Computed values

## Nb2VW (Fm-3m)
PET-OMat-S (machine-learned potential) results
Voigt–Reuss–Hill shear modulus: 23.54 GPa
E_Hill: 67.83 GPa
C11: 265.1 GPa
C12: 155.0 GPa
C44: 12.21 GPa
Voigt-Reuss-Hill Poisson ratio ν_VRH: 0.441